Simulation summary

Al₃Ag₇ [#2], Pb_{Al} center (next to 12 Ag), 1 in 9 | PET-OMAD-S (machine-learned potential) | substitution energy: 0.94 eV